Simulation summary

With DFT (r2SCAN), we obtain for Gd<sub>2</sub>Ni<sub>2</sub>Ga [Immm, #71] a max. atomic moment of 7.19 μB, a magnetic polarization J of 1.85 T, an absolute DOS spin polarization at E<sub>F</sub> of 20 % and an energy by which FM order is favored over the best competing order of 8 meV per magnetic atom. With DFT (r2SCAN), we obtain for ScF3 [P-3m1] a net magnetization of 0.00 μB per atom. Calculations on Ba<sub>2</sub>MnO<sub>2</sub>(CO<sub>3</sub>) [Pmc2<sub>1</sub>, #26] with DFT (r2SCAN) yield an E<sub>form</sub> of -2.38 eV/atom. With DFT (r2SCAN), we obtain for La<sub>2</sub>Hf<sub>2</sub>Ta<sub>2</sub>N<sub>5</sub> [P-3m1, #164] a net magnetization of 0.00 μB per atom. Calculations on CuZn<sub>2</sub>GaS<sub>4</sub> [I-4, #82] with DFT (r2SCAN) yield a mass per unit volume of 4.27 g/cc, a formation energy ΔE<sub>cp</sub> relative to the most competing phases of 5 meV/atom and a cohesive energy E<sub>c</sub> of 3.53 eV/atom. With hybrid DFT (HSE06), we obtain for Rb<sub>3</sub>LaBi<sub>2</sub> [Ibam, #72] a calculated direct gap E<sub>g</sub>^dir of 1.00 eV. With DFT (PBE), we obtain for CeMg<sub>8</sub>Zr [P-6m2, #187] a net magnetization of 0.00 μB per atom. With DFT (r2SCAN), we obtain for BaSrSnO<sub>4</sub> [P4/nmm, #129] an E<sub>form</sub> of -2.62 eV/atom. With an optimally tuned hybrid (PBE-based), we obtain for LaAuO2(SeO4) [P-1] a tuned fraction of short-range exact exchange of 20.1 % and a second central moment of the Wannier function used in the tuning procedure of 0.90 Å². With DFT (r2SCAN), we obtain for CsNaSe [P4/nmm, #129] a mass per unit volume of 3.85 g/cc, a formation energy ΔE<sub>cp</sub> relative to the most competing phases of -48 meV/atom and a cohesive energy E<sub>c</sub> of 2.75 eV/atom. Calculations on SrRu4Rh2As4 [Amm2] with DFT (PBE) yield an E<sub>form</sub> of -0.44 eV/atom. Calculations on Cs<sub>3</sub>HS<sub>2</sub>O<sub>8</sub> [C2/m, #12] with DFT (r2SCAN) yield a volume of 18.1 Å3/atom. With r2SCAN+rVV10, we obtain for NaN3 [R-3m] a volume of 14.0 Å3/atom. With DFT (r2SCAN), we obtain for K2OsTaO6 [P4/mmm] a net magnetization of 0.00 μB per atom. With DFT (PBE), we obtain for LuSc(BO<sub>3</sub>)<sub>2</sub> [P-31c, #163] a mass per unit volume of 5.12 g/cc, a formation energy ΔE<sub>cp</sub> relative to the most competing phases of 8 meV/atom and a cohesive energy E<sub>c</sub> of 6.98 eV/atom. With a learned potential, on a structure that the potential relaxed and DFT didn't, we obtain for BaFeP [P4/nmm] a volume after relaxation with a machine-learning interatomic potential instead of DFT of 24.17 Å3/atom, a ΔE<sub>f</sub> with both energy and relaxation from an ML potential instead of DFT of -0.750 eV/atom and a ΔE<sub>MLIP</sub> vs. competing phases (MLIP-relaxed, not DFT-relaxed) of 97 meV/atom. With r2SCAN+U+rVV10 fit to orders, Monte Carlo, we obtain for Co<sub>2</sub>CrBr<sub>6</sub> [Pnnm, #58] (transition: Néel) an antiferromagnetic ordering temperature T_N by total-energy mapping of 103 K. With r2SCAN+rVV10, we obtain for MgHgSiS4 [I-4] a volume of 22.2 Å3/atom. With DFT (r2SCAN), we obtain for AuTaS<sub>3</sub> [Cmcm, #63] a mass per unit volume of 8.47 g/cc, a formation energy ΔE<sub>cp</sub> relative to the most competing phases of 42 meV/atom, a cohesive energy E<sub>c</sub> of 4.78 eV/atom and a DOS(E<sub>F</sub>) of 0.01 per eV per atom. With DFT (r2SCAN), we obtain for La<sub>3</sub>NF<sub>6</sub> [Imm2, #44] an E<sub>form</sub> of -3.89 eV/atom. With DFT (r2SCAN), we obtain for CeGd<sub>2</sub>Pt<sub>2</sub> [R-3, #148] an E<sub>form</sub> of -1.02 eV/atom. With r2SCAN+rVV10, we obtain for Te6ICl2 [Cm] a mass per unit volume of 5.18 g/cc, a formation energy ΔE<sub>cp</sub> relative to the most competing phases of 43 meV/atom and a cohesive energy E<sub>c</sub> of 2.34 eV/atom. With DFT (r2SCAN), we obtain for TiFeH [Pmma] (no spin) a mass per unit volume of 6.27 g/cc, a cohesive energy E<sub>c</sub> of 4.08 eV/atom and a DOS(E<sub>F</sub>) of 0.45 per eV per atom. Calculations on UBC [Cmcm, #63] with DFT (PBEsol) yield an energy to promote an f electron to empty band states (Hubbard-I limit) of 2.6 eV. With DFT (PBE), we obtain for Cr4MnCoC2 [Pmn21] a volume of 9.5 Å3/atom. Calculations on Dy<sub>2</sub>MgGe<sub>2</sub> [P4/mbm, #127] with DFT (PBE) (remark: 4f moments left out) yield a net magnetization of 0.00 μB per atom. With HSEsol, we obtain for KHgCl<sub>3</sub> [Pm-3m, #221] a calculated bandgap of 0.37 eV. With DFT (r2SCAN), we obtain for CrVO4-type AlPO<sub>4</sub> a mass per unit volume of 3.49 g/cc, a formation energy ΔE<sub>cp</sub> relative to the most competing phases of 55 meV/atom and a cohesive energy E<sub>c</sub> of 5.86 eV/atom. Experimentally, AlPO4 (phase not stated) has a density of 2.56 g/cm³ (296 K). With r2SCAN+U, we obtain for BeCo<sub>2</sub>O<sub>4</sub> [Pnma, #62] a bulk modulus of 252 GPa. With DFT (PBE), we obtain for EuGa<sub>2</sub> [I4<sub>1</sub>/amd, #141] a net magnetization of 2.38 μB per atom. With r2SCAN+U, we obtain for RuVF<sub>6</sub> [P-1, #2] a mass per unit volume of 4.47 g/cc and a formation energy ΔE<sub>cp</sub> relative to the most competing phases of 12 meV/atom. With DFT (r2SCAN), we obtain for RbAu<sub>3</sub>Sn<sub>2</sub> [C2/c, #15] a volume of 28.7 Å3/atom.